Simulation summary

- Zn2SeS (space group P-4m2): HSE06+D3 net magnetization 0.00 μ_B/atom
- KPO3 (space group Pnma): DFT-r2SCAN net magnetization 0.00 μ_B/atom
- AcAlO3 (space group Pm-3m): DFT-r2SCAN net magnetization 0.00 μ_B/atom
- HfMn2 (space group P63/mmc): DFT-r2SCAN net magnetization 0.00 μ_B/atom
- Sc2OsAu (space group Fm-3m): DFT-r2SCAN net magnetization 0.00 μ_B/atom
- Y2Hf2N3 (space group C2/m): DFT-r2SCAN net magnetization 0.00 μ_B/atom
- Gd3Os (space group Pnma): DFT-r2SCAN (remark: the magnetic order is undecided) net magnetization 0.00 μ_B/atom
- CsCu5S3 (space group Pmma): DFT-r2SCAN net magnetization 0.00 μ_B/atom